First-principles data

| compound | space group | system | theory | remark | result |
|---|---|---|---|---|---|
| Nb2GaLuO8 | Cm | - | r2SCAN | doubtful | harmonic average of the effective mass of holes over crystal directions 2.808 mₑ |
| Nb3WSi3Ge | Pm | - | PET-OMat-S (machine-learned potential) | - | lowest Γ-point phonon frequency excluding acoustic modes (imaginary reported as negative) 64.15 1/cm |
| RbGeP | R3m | - | LDA | - | Debye temperature (elastic) 290.0 K |
| Cs2SeCl4Br2 | I4/mmm | - | HISS | - | Debye temperature (elastic) 128.4 K |
| Ni8Al3C | P422 | - | r2SCAN | - | V/N 11.1 Å3/atom |
| AgAu4 | I4/mmm | - | PET-OMat-S (machine-learned potential) | - | Voigt–Reuss–Hill shear modulus 12.37 GPa; Hill-averaged Young's modulus 35.91 GPa; c11 146.9 GPa; c12 103.3 GPa; c13 118.0 GPa; c33 132.6 GPa |
| InSb-IV | Cmcm | +2.4% axial strain along [001] at fixed cross-section | r2SCAN | - | DOS near E_F (about ±0.4 eV) 0.384 states/eV per atom; σ (uniaxial, tension positive) 0.778 GPa |
| CdSnPAs | I212121 | +1% biaxial strain in the (100) plane | r²SCAN+D3(BJ)-ATM | - | elastic strain energy 1.282 meV atom⁻¹; half-trace of the in-plane stress tensor (compression negative) 0.767 GPa |